Pt₄Cu₂Ga (P1, #1) | r²SCAN | 5d-projected local density of states at the Fermi level per eV per platinum atom 0.47 | 3d-projected local density of states at the Fermi level per eV per copper atom 0.13 | 4s-projected local density of states at the Fermi level per eV per gallium atom 0.070 | 4p-projected local density of states at the Fermi level per eV per gallium atom 0.19
Sc₅Ni₄Cu (P4/mmm, #123) | r²SCAN | distance between the nearest scandium and nickel atoms 2.72 Å | distance between the nearest scandium and copper atoms 2.79 Å
Rh₃Sb (Pm3̄m, #221) | r²SCAN | Rh 4d orbital occupancy per atom 8.3 | barycentre of the filled part of the Rh 4d band referenced to the Fermi energy -2.53 eV | Sb 5s orbital occupancy per atom 1.6 | barycentre of the filled part of the Sb 5s band referenced to the Fermi energy -10.05 eV | Sb 5p orbital occupancy per atom 3.0 | barycentre of the filled part of the Sb 5p band referenced to the Fermi energy -5.03 eV
Ca₆Au₅Ge (Cmmm, #65) | r²SCAN | Fermi-level density of states 0.48 per eV per atom
BaTa₂O₆ (P4/mmm, #123) | r²SCAN | V/N 14.1 Å³ per atom
RuSbP (P21/c) | r²SCAN | (ρλ)_max (worst transport axis) 27.3 ×10⁻¹⁶ Ω m²
Ca₃As₂ (R3̄c, #167) | r2SCAN+rVV10 | Pugh's ratio B/G 2.28 | longitudinal wave velocity 4.72 km/s | vt 2.48 km/s | average speed of sound 2.77 km/s | Debye temperature θD 264 K | κL,min 0.55 W/(m K)
C₂₆H₁₈N₈O₆ (P1̄, #2) | r2SCAN+rVV10 | C 2p orbital occupancy per atom 2.5 | occupied C 2p band center relative to the valence band maximum -5.86 eV | H 1s orbital occupancy per atom 0.6 | occupied H 1s band center relative to the valence band maximum -6.77 eV | O 2p orbital occupancy per atom 4.5 | occupied O 2p band center relative to the valence band maximum -4.52 eV
HfZr₂Ir₂PdAl₃ (Amm2, #38) | r²SCAN | Fermi-level density of states 0.42 per eV per atom
BaCaLa₂In₄ (R3̄m, #166) | r²SCAN | mean Ba Bader volume 28.2 Å^3 | mean Ca Bader volume 16.0 Å^3 | mean La Bader volume 27.8 Å^3 | mean In Bader volume 39.7 Å^3
CuSe₆Br₂ (P1̄, #2) | r2SCAN+rVV10 | mh* at 24° from [11̄0] 2.6 m₀ | m* of holes at 15° from the normal to (001) 5.2 m₀ | mh* at 14° from [110] 5.3 m₀
C₂H₆MnO₆ (P2₁/c, #14) | HSE06 | calculated band gap 5.05 eV
Zr3Ti2Co3 (Cmcm) | r²SCAN | ħω_p 2.56 eV | rms band velocity at the Fermi level 2.14 ×10⁵ m/s | product of resistivity and mean free path 17.2 ×10⁻¹⁶ Ω m² | minimum plasma frequency 1.49 eV | maximum Drude plasma frequency 3.58 eV | resistivity × MFP along the best axis 9.41 ×10⁻¹⁶ Ω m²
SrVO₃ (P1̄, #2) | r2SCAN+U | conduction-band effective mass at 13° from the c axis 8.4 m₀ | conduction-band effective mass 13° off the ac-plane normal 28 m₀ | electron effective mass at 5° from the normal to the bc plane 38 m₀
ScCuAu₄ (P4/mmm, #123) | r²SCAN | V/N 17.1 Å³ per atom
Hf4AgIn (Cmmm) | r²SCAN | shear modulus 42.0 GPa | Young's modulus of elasticity 111 GPa | Poisson's coefficient ν 0.32 | theoretical density 12.2 g/cm^3 | bulk modulus under hydrostatic loading 105 GPa | elastic anisotropy index Aᵁ 3.2